- K2WCl6 in Fm-3m: GGA-PBE density of states within about 0.2 eV of the Fermi level 0.942 states/eV per atom
- VTaS$_{5}$ in I4mm: PET-OMAD-S (machine-learned potential) lowest optical phonon at the zone centre (negative if imaginary) -44.30 cm⁻¹